According to LAK, tetragonal ordered Hf$_{0.5}$Zr$_{0.5}$N in P4/mmm has a density of states within about 0.2 eV of the Fermi level of 0.313 states/eV per atom and a mean Fermi velocity of 10.06 10⁵ m/s.
According to AM05, A15 Nb$_3$Ir has a density of states within about 0.2 eV of the Fermi level of 0.642 states/eV per atom.
At the DFT-PBE level, HfNb2N3 in I4/mmm shows a density of states within about 0.2 eV of the Fermi level of 0.410 states/eV per atom.
At the r²SCAN+rVV10 level, trigonal AgAl in P$\bar{3}$m1 shows a density of states within about 0.2 eV of the Fermi level of 0.255 states/eV per atom.
At the DFT-PBEsol level, trigonal Ga$_2$AlPSb$_2$ in P3m1 (+2.25% biaxial strain parallel to (0001)) shows a density of states within about 0.2 eV of the Fermi level of 0.062 states/eV per atom, an energy relative to the unstrained cell of 9.370 meV/atom and a mean in-plane stress, positive in tension of 2.549 GPa.
At the DFT (LDA) level, rhombohedral CoNiSi$_2$Sb$_2$ in R3m shows a density of states within about 0.2 eV of the Fermi level of 0.458 states/eV per atom.
At the DFT-PBEsol level, monoclinic CoNi$_2$Cu in P2/m (-3.6% biaxial strain parallel to (010)) shows a density of states within about 0.2 eV of the Fermi level of 1.287 states/eV per atom, a mean Fermi velocity of 2.359 10⁵ m/s, a spin polarisation near the Fermi level of -72.70 %, a largest spin moment on one atom of 1.661 μB and an energy relative to the unstrained cell of 40.48 meV/atom.
At the DFT (LDA) level, WZrC2 in R-3m shows a density of states within about 0.2 eV of the Fermi level of 0.283 states/eV per atom and a mean Fermi velocity of 6.082 10⁵ m/s.
According to LAK, rhombohedral Li$_4$Tl$_2$CTe in R$\bar{3}$m has a density of states within about 0.2 eV of the Fermi level of 0.259 states/eV per atom.
According to DFT (LDA), trigonal Hg$_2$AsI in P3m1 has a density of states within about 0.2 eV of the Fermi level of 0.316 states/eV per atom and a mean Fermi velocity of 6.562 10⁵ m/s.
According to DFT-PBEsol, In2CeAs2 in P-3m1 (remark: doubtful) has a density of states within about 0.2 eV of the Fermi level of 2.045 states/eV per atom.
At the DFT-PBEsol level, tetragonal SrCo$_2$Ge$_2$ in I4/mmm shows a density of states within about 0.2 eV of the Fermi level of 0.462 states/eV per atom.
At the DFT-PBE level, monoclinic ordered NiSi$_{0.75}$Ge$_{0.25}$ in Pm (-2.25% biaxial strain parallel to (010)) shows a density of states within about 0.2 eV of the Fermi level of 0.263 states/eV per atom, an energy relative to the unstrained cell of 5.887 meV/atom and a mean in-plane stress, positive in tension of -3.295 GPa.
At the DFT-PBE level, tetragonal CeMo$_2$CSi$_2$ in P4/mmm (+1% biaxial strain parallel to (110)) (remark: doubtful) shows a density of states within about 0.2 eV of the Fermi level of 0.826 states/eV per atom.
According to vdW-DF-cx, wurtzite gallium bismuthide (2 GPa) has a density of states within about 0.2 eV of the Fermi level of 0.044 states/eV per atom.
At the r²SCAN+rVV10 level, orthorhombic CdHgH$_2$F$_2$ in Cmmm shows a density of states within about 0.2 eV of the Fermi level of 0.162 states/eV per atom.